{"formula": "a-HfO2 with a surface OH coverage of 6.7 per nm²", "case": "reaction [C6H6N]* + GaMe3 → Me* + [C6H6N]GaMe2 (GaMe3 = trimethylgallium) at a full inhibitor layer of aniline (bound by aniline + OH* → C6H6N* + H2O; 4.2 per nm²), less one molecule per cell,, lateral cell area 1.19 nm², under 10 Pa of gas", "xc": "transition-state theory on ωB97M-V//r2SCAN+rVV10", "remark": "not checked against measurements; from a constrained structure, not a true saddle; one patch of a glass that a learned potential made; the products lie above the transition state; with estimated vibrations", "log10[k(250 °C)/s⁻¹] for the adsorbed precursor state reacting": -1.1}